Calculated properties

Compound; Symmetry; Case; Functional; Remark; Ionization potential [eV]
(100) Al2 B1 Ga1 N4 surface; I-4, No. 82; 10.6 Å film; WC; doubtful: a missing or small moment may come from starting with too little spin, or none; 5.90